DFT results

Within PBEsol, Mn$_{2}$B$_{2}$Si in Cmmm, orthorhombic ((001) biaxial strain, ε = -0.8%) is found to have an average DOS within approximately ±0.2 eV of the Fermi level of 0.529 states/eV per atom, an E$_{strain}$ of 2.214 meV/atom and a mean biaxial stress (tension positive) of -5.374 GPa. Ge$_{3}$C in R3m, rhombohedral (uniaxial strain ∥ [11$\bar{2}$0]: -1.5%) was studied in HSE06, where its average DOS within approximately ±0.2 eV of the Fermi level equals 0.080 states/eV per atom. CuIn$_{2}$ in P4/nmm, tetragonal was studied in LDA (remark: doubtful), where its average DOS within approximately ±0.2 eV of the Fermi level equals 0.379 states/eV per atom. TiNb$_{2}$Ta$_{2}$N$_{5}$ in P3m1, trigonal (with the lattice vectors of TiNb$_{2}$Mo$_{2}$N$_{5}$) was studied in r2SCAN, where its average DOS within approximately ±0.2 eV of the Fermi level equals 0.257 states/eV per atom.